Computed values

| crystal | case | functional | remark | result |
|---|---|---|---|---|
| the gas-phase abstraction Cu(acac)2 + CH3 → Cu(CH3C(O)CHC(CH2)O)(acac) + CH4 | acac: acetylacetonate | ωB97M-V//ωB97X-D3(BJ) | this method missed its lab check on transition metals' reaction enthalpies | ΔH of reaction at 298 K -42.8 kJ/mol; reaction free energy ΔG at 100 °C and 1 bar -43.9 kJ/mol; reaction free energy ΔG at 200 °C and 1 bar -44.3 kJ/mol; reaction free energy ΔG at 300 °C and 1 bar -44.6 kJ/mol; reaction free energy ΔG at 400 °C and 1 bar -44.9 kJ/mol |
| clean amorphous Al2O3 | reaction O-[C4H12NSi]* + HfCl4 → O-HfCl3* + [C4H12NSi]Cl* at a full inhibitor layer of (dimethylamino)trimethylsilane (bound by SiMe3(NMe2) → SiC4H12N* + CH3*; 0.9 per nm²), 1.11 nm² slab cell, gas phase at 10 Pa | transition-state theory on r2SCAN+rVV10 | not checked against measurements; from a constrained structure, not a true saddle; one patch of a glass that a learned potential made; the product can fall back, so it assumes a further step that takes 1 s; with estimated vibrations | log10 of the net turnover frequency in s⁻¹ at 150 °C, neglecting competing reactions -16.4; log10 of the net turnover frequency in s⁻¹ at 250 °C, neglecting competing reactions -10.8; log10 of the net turnover frequency in s⁻¹ at 350 °C, neglecting competing reactions -8.4 |
| HF adsorbed on hydroxylated wurtzite ZnO(0001), with 5.6 bridging OH per nm² | coverage 0.92 per nm², intact | HSE06-D3//r2SCAN+rVV10 | not checked against measurements; the slab has an unscreened polarization field; at best metastable, as a reacted form is lower in r2SCAN+rVV10 | electronic adsorption energy ΔE_ads, exothermic negative -0.46 eV |
| one Mg atom on free-standing monolayer 1T-TiS2 with two S vacancies, one in each face and as close as they can be | - | rev-vdW-DF2 on r2SCAN+rVV10 geometries | the same calculation in r2SCAN+rVV10 missed its lab check; the empty opening is metastable | binding energy at the most stable site, relative to the free atom (positive = bound) 1.81 eV; energy at the penetration transition state, referenced to the free atom -0.72 eV; ΔE at the most stable site, relative to an adatom on the defect-free sheet 0.62 eV; saddle-point energy for permeation through the sheet, relative to an adatom on the pristine sheet 1.71 eV |